Simulation summary

Task: estimate the r2SCAN result for tetragonal strontium tin oxide [I4/mcm].
Answer: electron effective mass m* 0.30 mₑ

Q: What does LDA give for chalcopyrite magnesium silicon diphosphide?
A: The direction-averaged hole mass mh (harmonic mean) is 0.329 mₑ.